Ba2GeP4 (I-42d, no. 122); r²SCAN; high-frequency dielectric constant ε_∞ (r2SCAN) 9.23